* ferroelectric LiTaO3 (space group R3c): BLYP (remark: doubtful: it includes the strain energy of another functional's geometry) formation energy -2.85 eV/atom [expt.: formation enthalpy = -1419.2 kJ/mol (hexagonal, 298 K)]
* TiGePTe2 (space group R3m): DFT (LDA) formation energy -0.37 eV/atom
* Ti4CN3 (space group R-3m): DFT (LDA) (remark: doubtful: it includes the strain energy of another functional's geometry) formation energy -1.93 eV/atom
* InGaAsSb (space group R3m, No. 160): revPBE (remark: doubtful: it includes the strain energy of another functional's geometry) formation energy -0.16 eV/atom
* Sb₄P₃Cl₃ (space group Pm, No. 6): PBE+D3(BJ) formation energy -0.20 eV/atom
* Co₃Ti₂HfGe₂Si (space group Pm, No. 6): DFT-PBEsol formation energy -0.74 eV/atom
* W₂CdZn₅N₈ (space group P1, No. 1): PET-OMat-S (machine-learned potential) formation energy -0.24 eV/atom
* Ga₂InAl₅N₆As₂ (space group Imm2, No. 44): DFT-PBEsol formation energy -0.64 eV/atom
* Zr₂BiNaO₆ (space group C2/m, No. 12): DFT-PBE (remark: doubtful) formation energy -2.51 eV/atom
* W₃Ta₂Ge₂Si₈ (space group Fmm2, No. 42): DFT (LDA) (remark: doubtful: it includes the strain energy of another functional's geometry) formation energy -0.37 eV/atom
* CoNi5Cu2 (space group Pm): PET-OMat-S (machine-learned potential) formation energy 0.03 eV/atom
* Al₂In₃Sc₂N₇ (space group R3m, No. 160): PET-OMAD-S+D3(BJ) (machine-learned potential) formation energy -0.95 eV/atom
* wurtzite beryllium telluride (space group P6₃mc, No. 186): DFT-r2SCAN (remark: doubtful: it includes the strain energy of another functional's geometry) formation energy -0.46 eV/atom
* VScAs₂Br₂ (space group Pm, No. 6), atomically thin sheet, layer count 1: MACE-MPA-0+D3(BJ) (machine-learned potential) formation energy -0.71 eV/atom
* tin(IV) sulfide (SnS₂) (space group Fd3̄m, No. 227): DFT-PBEsol formation energy -0.43 eV/atom [expt.: SnS2 (P-3m1): formation enthalpy = -40 kcal/mol (298 K)]
* Cu₄SrAs₂ (space group R3̄m, No. 166): DFT-PBE formation energy -0.35 eV/atom
* PbSnSi₃Ge₅ (space group Cm, No. 8): DFT-PBEsol formation energy 0.11 eV/atom
* η-Sn₄Au (space group Ccce, No. 68): DFT-PBE formation energy -0.07 eV/atom [expt.: Sn4Au (η, Aea2): formation enthalpy = -38.7 kJ/mol (273 K)]
* Al₅GaN₆ (space group P31m, No. 157): DFT-r2SCAN formation energy -1.52 eV/atom
* Al₂PAs (space group Pm, No. 6): DFT-r2SCAN formation energy -0.69 eV/atom
* GeTe (space group P63/mmc): PW91 (remark: doubtful: it includes the strain energy of another functional's geometry) formation energy -0.01 eV/atom [expt.: GeTe (R3m): formation enthalpy = -7.8 kcal/mol (298 K)]
* zinc-blende gallium antimonide: DFT-PBEsol formation energy -0.12 eV/atom [expt.: formation enthalpy = -9.9 kcal/mol, or -0.215 eV/atom (298 K)]
* InBi₂SbS₂Te₄ (space group Pm, No. 6): vdW-DF-cx (remark: doubtful: it includes the strain energy of another functional's geometry) formation energy -0.30 eV/atom
* TiHfGe₂Si₂ (space group C2, No. 5): DFT-PBEsol formation energy -0.55 eV/atom
* Si₅Ge₄Sn (space group R3m, No. 160): DFT-r2SCAN formation energy 0.07 eV/atom
* CrWSi₄ (space group C2/m, No. 12): DFT-PBE (remark: doubtful: it includes the strain energy of another functional's geometry) formation energy -0.33 eV/atom
* Hf5Zr2N7 (space group Immm): DFT (LDA) formation energy -2.21 eV/atom
* Y2Sc3InN6 (space group Cm): DFT-PBE formation energy -1.43 eV/atom
* Nb₃BC (space group Pmc2₁, No. 26): PET-OMAD-S (machine-learned potential) formation energy -0.52 eV/atom
* Li4H4SeSO10 (space group P1): RPBE (remark: doubtful: it includes the strain energy of another functional's geometry) formation energy -1.37 eV/atom
* Pt2InAs (space group Pmn21): DFT-PBE (remark: doubtful: it includes the strain energy of another functional's geometry) formation energy -0.32 eV/atom
* perovskite YTiO3 (space group Pnma): DFT-PBEsol (remark: doubtful: it includes the strain energy of another functional's geometry) formation energy -3.33 eV/atom